DFT results

Calculations on Zn5Ge (No. 12) (using the Pd5Ge cell parameters) with HSE06 hybrid DFT yield a calculated energy band gap of 0.00 eV. Calculations on CuPt-ordered Ga2PAs (R3m) (-0.5% biaxial strain in the (0001) plane) with r2SCAN meta-GGA yield an out-of-plane strain ε⊥ for the (0001) orientation of 0.225 %. Calculations on PbGe3 (No. 122) with DFT-LDA yield a density of states within about 0.2 eV of the Fermi energy of 0.084 states/eV per atom. With HSE06 hybrid DFT, we obtain for Ca2SeH2 (No. 139) (using the Sr2SeH2 cell parameters) a softest optical mode frequency at q = 0 (negative if unstable) of 17.06 cm⁻¹. With PET-OMat-S (machine-learned potential), we obtain for ZnHfSc2N (No. 123) a V/N of 16.9 Å3/atom. Calculations on ordered Al0.5In0.5VO4 (No. 12) with r2SCAN meta-GGA yield a formation energy of -2.60 eV atom⁻¹. With optPBE-vdW, we obtain for LuBa2PO6 (No. 225) (under biaxial strain of -0.8% in the (001) plane) (remark: without LO-TO splitting) a highest phonon wavenumber at q = 0 (without LO–TO splitting) of 728 cm⁻¹. With rVV10, we obtain for GaCl2Br (No. 12) (at 3 GPa) a V/N of 25.7 Å3/atom. With r²SCAN+SOC, we obtain for ordered AgIn0.5Ga0.5F3 (No. 12) a hole effective mass mh* harmonically averaged over directions of 1.197 m_e. Calculations on CuNa2AsS4 (No. 121) with PET-OMat-S (machine-learned potential) (remark: doubtful: the cell is unstable against strain in DFT) yield a stiffness matrix element C11 of 46.35 GPa, a stiffness matrix element C12 of 32.74 GPa, a stiffness matrix element C13 of 26.87 GPa, a stiffness matrix element C33 of 66.69 GPa and a stiffness matrix element C44 of -2.57 GPa. With r2SCAN meta-GGA, we obtain for Bi2CuAgBa2 (No. 187) (remark: without LO-TO splitting) a highest phonon wavenumber at q = 0 (without LO–TO splitting) of 141 cm⁻¹. Calculations on Mg3Ca3Ge2O2 (No. 42) with DFT-LDA yield a V/N of 17.6 Å3/atom. With r²SCAN+D3(BJ), we obtain for PbSc2S4 (No. 166) a softest optical mode frequency at q = 0 (negative if unstable) of 15.80 cm⁻¹. Calculations on CuNb7 (No. 123) with r2SCAN meta-GGA yield a theoretical density of 8.542 g cm⁻³, an average distance from each atom to its closest neighbor of 2.822 angstrom, a lattice constant a of 6.430 angstrom, a c of 3.356 angstrom and a mean bond length between the Cu site and its 14 nearest neighbours of 3.008 angstrom. Calculations on Au2Y2SO3 (No. 6) with GGA-PBEsol yield a conduction-band effective mass of 0.74 m_e. Calculations on AlHfS (No. 129) with LDA+SOC yield a density of states within about 0.2 eV of the Fermi energy of 0.347 states/eV per atom. Calculations on Al3PtBa (No. 107) with HSE06 hybrid DFT yield a V/N of 22.2 Å3/atom. With DFT-LDA, we obtain for RbWF6 (R-3) (remark: doubtful: it includes the strain energy of another functional's geometry) a formation energy of -2.90 eV atom⁻¹. As measured, RbWF6 (phase not stated) has a formation enthalpy of -2236 kJ/mol, or -2.897 eV/atom (single crystal). With CAM-B3LYP, we obtain for ScRbO2 (No. 194) (+1% uniaxial strain parallel to [1-100]) a calculated lowest direct band-gap energy E_dir of 8.735 eV, an E_strain of 0.934 meV/atom and a uniaxial stress σ (positive in tension) of 2.027 GPa. Calculations on LaBa5 (No. 123) with HSE06 hybrid DFT (remark: doubtful: it relaxed to a cell whose proportions differ from the given one's by over 8%) yield a maximum zone-centre vibrational frequency of the computational cell of 81.41 cm⁻¹. With r²SCAN+SOC, we obtain for Zn2Cu2ZrSr (No. 164) a formation energy of -0.22 eV atom⁻¹. Calculations on Al2CaSe4 (No. 82) with HSE06 hybrid DFT yield a calculated lowest direct band-gap energy E_dir of 4.043 eV, a hole effective mass mh* harmonically averaged over directions of 1.009 m_e, a VRH shear modulus G of 11.89 GPa, a modulus of elasticity (Hill average) of 30.67 GPa, a stiffness matrix element C11 of 67.76 GPa and a stiffness matrix element C12 of 18.69 GPa. Calculations on VNa2KO4 (No. 121) (at 2.5 GPa) with r2SCAN meta-GGA yield a V/N of 14.2 Å3/atom. With HSE06 hybrid DFT, we obtain for GaIrMg (No. 107) (+2% biaxial strain parallel to (001), zero out-of-plane strain) (remark: without LO-TO splitting) a highest phonon wavenumber at q = 0 (without LO–TO splitting) of 313 cm⁻¹.